First-principles data

crystal  space group  functional  mixing enthalpy with respect to P4/mmm VRhNi$_2$ and P4/mmm TaRhNi$_2$ [meV atom⁻¹]  Poisson's ratio ν$_H$ in the Hill approximation  longitudinal wave speed c$_L$ in a polycrystal [km s⁻¹]  polycrystalline transverse sound velocity [km s⁻¹]  Debye temperature from elastic constants [K]
Ta$_2$VRh$_3$Ni$_6$  C2/m, No. 12  GGA-PBEsol  7.515  0.289  5.951  3.241  465.1